Computed values

1. •Si≡Si_2O defect in the near-interface region of HfO$_{2}$/SiO$_{2}$ on (001)-oriented Si (structural model 2), 0.5 Å into the Si from interface 1, the upper (001) face of Si against SiO2, total charge 0, reaction: Si• + HF → Si-F + H: HISS (remark: one path at one site in one model; an end point may not be fully relaxed; not checked against measurements) energy of the separated products relative to the separated reactants -0.40 eV
2. a Si dangling bond (backed by three Si) near the interface of Si2N2O on Si(001), 1.0 Å into the Si from interface 2, total charge 0, reaction: Si• + H2 → Si-H + H: r2SCAN+rVV10 (remark: one path at one site in one model; an end point may not be fully relaxed; the same calculation in HSE06 missed its lab check) energy of the separated products relative to the separated reactants 1.33 eV
3. Ge dangling bond back-bonded to three Ge atoms near the GeO$_{2}$/Ge(001) interface, 1.5 Å into the Ge from interface 2, total charge 0, reaction: Ge• + HF → Ge-F + H: LC-ωPBE (remark: one path at one site in one model; not checked against measurements) energy of the separated products relative to the separated reactants 1.10 eV
4. N DB with three Ga back bonds near the Si$_{3}$N$_{4}$/GaN interfaces on the polar faces, 1.0 Å into the GaN from interface 2, the N face, (000-1), of GaN against Si3N4, total charge 0, reaction: N• + H2 → N-H + H: RPBE (remark: one path at one site in one model; not checked against measurements) energy of the separated products relative to the separated reactants 0.82 eV
5. near-interfacial Si DB (back bonds to 2 O and 1 Si) in the SiO$_{2}$/Si$_{0.75}$Ge$_{0.25}$(110) structure with Si$_{0.75}$Ge$_{0.25}$ constrained in-plane to the Si lattice, 1.4 Å into the amorphous SiO2 from interface 1, total charge 0, reaction: Si• + H2 → Si-H + H: RPBE (remark: one path at one site in one model; the same calculation in HSE06 missed its lab check) energy of the separated products relative to the separated reactants 1.00 eV
6. Ge_2Si≡Ge• defect near the interface of SiO$_{2}$ on unstrained Si$_{0.25}$Ge$_{0.75}$(001), 0.5 Å into the Si0.25Ge0.75 from interface 2, total charge 0, reaction: Ge• + H2 → Ge-H + H: r²SCAN (remark: one path at one site in one model; the same calculation in HSE06 missed its lab check) energy of the separated products relative to the separated reactants 1.47 eV
7. a Si dangling bond (backed by three Si) near the interface of SiO2 on Si(001) (model 3), 0.8 Å into the Si from interface 2, total charge 0, reaction: Si• + HF → Si-F + H: LC-ωPBE (remark: one path at one site in one model; not checked against measurements) energy of the separated products relative to the separated reactants 0.29 eV
8. a Ga dangling bond (backed by three As) near the interface of HfO2 on GaAs(110), 1.0 Å into the GaAs from interface 2, the lower (110) face of GaAs against HfO2, total charge 0, reaction: Ga• + HCl → Ga-Cl + H: HISS (remark: one path at one site in one model; an end point may not be fully relaxed; not checked against measurements) energy of the separated products relative to the separated reactants 0.75 eV
9. •Si≡O_3 centre near the polar-face 4H-SiC/SiO$_{2}$ interface, 4.6 Å into the amorphous SiO2 from interface 1, the Si face, (0001), of 4H-SiC against SiO2, total charge 0, reaction: Si• + HF → Si-F + H: HSE06 (remark: one path at one site in one model; an end point may not be fully relaxed; not checked against measurements) energy of the separated products relative to the separated reactants -0.95 eV
10. Ge dangling bond back-bonded to three Ge atoms near the HfO$_{2}$/Ge(001) interface, 0.7 Å into the Ge from interface 2, the lower (001) face of Ge against HfO2, total charge 0, reaction: Ge• + HCl → Ge-Cl + H: RPBE (remark: one path at one site in one model; not checked against measurements) energy of the separated products relative to the separated reactants 1.71 eV
11. N DB with two Si back bonds near the Si$_{3}$N$_{4}$/Al$_{0.25}$Ga$_{0.75}$N interfaces on the polar faces, 2.7 Å into the amorphous Si3N4 from interface 1, the metal face, (0001), of Al0.25Ga0.75N against Si3N4, total charge 0, reaction: N• + H2 → N-H + H: RPBE (remark: one path at one site in one model; not checked against measurements) energy of the separated products relative to the separated reactants 0.16 eV
12. a Ge dangling bond (backed by two Si and one Ge) near the interface of SiO2 on relaxed Si0.5Ge0.5(001), 0.5 Å into the Si0.5Ge0.5 from interface 2, total charge 0, reaction: Ge• + H2 → Ge-H + H: r2SCAN+rVV10 (remark: one path at one site in one model; the same calculation in HSE06 missed its lab check) energy of the separated products relative to the separated reactants 1.45 eV